V₆O₇F₅ (P1)
functional: r²SCAN+U
stiffness matrix element C24: -24.9 GPa
stiffness matrix element C25: -5.2 GPa
stiffness matrix element C26: -6.2 GPa
stiffness matrix element C34: -19.6 GPa
stiffness matrix element C35: -10.1 GPa
stiffness matrix element C36: -8.9 GPa

K2NaInCl4 (P2/m)
functional: r²SCAN+SOC
valence-band spin-splitting energy: 0.00 meV
coefficient α of the SOC-induced valence-band spin splitting: 0.00 eV Å
conduction-electron spin splitting: 0.00 meV
conduction-band spin-splitting coefficient α: 0.00 eV Å

BiTl₅F₈ (R3̄m)
functional: r2SCAN
mean atoms-in-molecules (AIM) charge on Tl: 0.85 e
mean atoms-in-molecules (AIM) charge on Bi: 2.21 e
mean atoms-in-molecules (AIM) charge on F: -0.81 e

Sr2Ir4SbAs3 (P-4m2)
functional: r2SCAN
ε′(633 nm): -3.5
imaginary part of the dielectric function at 633 nm: 14